Cs₃Ba₂USe₆ (C2/m) by r²SCAN+rVV10 => magnitude of the spin contribution to the uranium magnetic moment in the presence of SOC 1.22 Bohr magnetons
Ta₃V₂Ga₃ (P6₃/mcm) by DFT (r2SCAN) => magnitude of the spin contribution to the vanadium magnetic moment in the presence of SOC 1.22 Bohr magnetons
MnRh₄Zn₂Sn (P4/mmm) by DFT (r2SCAN) => magnitude of the spin contribution to the manganese magnetic moment in the presence of SOC 3.95 Bohr magnetons
KCrSnTe₃ (P2₁/m) by r²SCAN+rVV10 => magnitude of the spin contribution to the chromium magnetic moment in the presence of SOC 3.23 Bohr magnetons, magnitude of the spin contribution to the tellurium magnetic moment in the presence of SOC 0.10 Bohr magnetons
LiSrAmTeO₆ (Pc) by DFT (r2SCAN) => magnitude of the spin contribution to the americium magnetic moment in the presence of SOC 5.30 Bohr magnetons, total spin mag. moment incl. SO coupling 5.84 μB per formula unit
MnAu₂ (I4/mmm) by DFT (r2SCAN) => magnitude of the spin contribution to the manganese magnetic moment in the presence of SOC 4.13 Bohr magnetons, total spin mag. moment incl. SO coupling 4.17 μB per formula unit
Eu₂FeSbO₆ (C2/m) by r²SCAN+U => magnitude of the spin contribution to the europium magnetic moment in the presence of SOC 6.36 Bohr magnetons, magnitude of the spin contribution to the iron magnetic moment in the presence of SOC 3.49 Bohr magnetons, total spin mag. moment incl. SO coupling 8.96 μB per formula unit
LaIr3Cu2 (P6/mmm) by DFT (r2SCAN) => magnitude of the spin contribution to the iridium magnetic moment in the presence of SOC 0.04 Bohr magnetons